DFT results

rhombohedral TaAg3SSe3 (No. 160)
functional: GGA-PBEsol
computed energy band gap: 1.46 eV